compound	case	method	remark	result
InGaZnO4 with an amorphous structure	O atom (neighbours Ga at 1.88 Å (which has 5 O), Zn at 2.08 Å (4 O), In at 2.12 Å (5 O), Zn at 2.44 Å (5 O)), defect-free, melt-quenched sample 7, broadened by 1 eV, energy scale aligned to the experimental peak of ZnO	LAK with a full core hole on r2SCAN geometries	not checked against measurements; a learned potential made the glass	σ_peak (O K-edge absorption, 1st of 2 peaks) 1.08 Mb; O K-edge XANES peak height (absolute cross section, 2nd of 2 peaks) 0.77 Mb
amorphous indium gallium zinc oxide with an atomic ratio of In:Ga:Zn = 3:1:1	O atom (neighbours Ga at 1.83 Å (which has 4 O), Ga at 1.89 Å (5 O), Zn at 1.97 Å (5 O)), defect-free, melt-quenched sample 4, broadened by 1 eV, energy scale aligned to the experimental peak of ZnO	r2SCAN with a full core hole	not checked against measurements; a learned potential made the glass	σ_peak (O K-edge absorption, 1st of 2 peaks) 1.37 Mb; O K-edge XANES peak height (absolute cross section, 2nd of 2 peaks) 1.33 Mb
amorphous In-Zn mixed oxide with a molar In-to-Zn ratio of 1:1	O atom (neighbours Zn at 2.01 Å (which has 4 O), Zn at 2.05 Å (4 O), In at 2.18 Å (6 O), In at 2.19 Å (6 O)), defect-free, melt-quenched sample 1, broadened by 1 eV, energy scale aligned to the experimental peak of ZnO	r2SCAN with half a core hole	not checked against measurements; a learned potential made the glass	σ_peak (O K-edge absorption, 1st of 3 peaks) 0.91 Mb; O K-edge XANES peak height (absolute cross section, 2nd of 3 peaks) 1.15 Mb; peak absorption cross section σ_peak at the oxygen K edge (3rd peak out of 3) 0.79 Mb
In2O3 with an amorphous structure	O atom (neighbours In at 2.12 Å (which has 5 O), In at 2.15 Å (6 O), In at 2.19 Å (5 O), In at 2.20 Å (5 O)), defect-free, melt-quenched sample 4, broadened by 1 eV, energy scale aligned to the experimental peak of ZnO	LAK with a full core hole on r2SCAN geometries	not checked against measurements; a learned potential made the glass	σ_peak (O K-edge absorption, 1st of 2 peaks) 1.22 Mb; O K-edge XANES peak height (absolute cross section, 2nd of 2 peaks) 0.65 Mb